CsRb2Br3 [P-3m1, #164] | r²SCAN | me* 0.39 m0
In3Ga2P2Sb3 [R3m, #160] | SevenNet-l3i5 (machine-learned potential) | G_Hill 18.07 GPa | E_Hill 46.85 GPa | C11 62.09 GPa | C12 27.05 GPa | C13 23.45 GPa | C33 73.20 GPa
Ce4Mn4SiGe3 [I4mm, #107], under an applied pressure of 20 GPa | HSE | electronic density of states near the Fermi level (within about 0.4 eV) 0.647 states/eV per atom
Ba4PI4Br [C2/m], +0.8% biaxial strain in the (100) plane | vdW-DF-cx | calculated band gap 1.98 eV
scheelite ScVO4 | GGA-PBEsol | G_Hill 38.78 GPa | E_Hill 108.2 GPa | C11 299.2 GPa | C12 147.6 GPa | C13 110.9 GPa
LiIn2SbTe2 [I-4m2], -0.75% biaxial strain in the (110) plane | HSE (remark: without LO-TO splitting) | highest phonon wavenumber at q = 0 (without LO–TO splitting) 321 cm-1
SbAlPAs [P-4m2] | r²SCAN | formation enthalpy 0.01 eV per atom
Ti4HfC4 [I4/m] | GGA-PBEsol | C33 502.4 GPa | C44 144.0 GPa | ν_VRH 0.203 | polycrystalline P-wave velocity 8.021 km s⁻¹ | transverse acoustic velocity vT in polycrystalline form 4.897 km s⁻¹ | Debye temperature from elastic wave velocities 712.7 K
In2GeF4 [I4/mmm, #139] | LDA | bulk modulus B 44 GPa
SrPbCdO2Br2 [Cm, #8] | r²SCAN+rVV10 (remark: doubtful) | harmonic average of the effective mass of holes over crystal directions 1.930 m0
CoB [P6_3/mmc, #194] | HSE | electronic density of states near the Fermi level (within about 0.2 eV) 0.107 states/eV per atom
Al4As3Sb [Pmm2] | GFN1-xTB (tight binding) (remark: without LO-TO splitting) | highest phonon wavenumber at q = 0 (without LO–TO splitting) 358 cm-1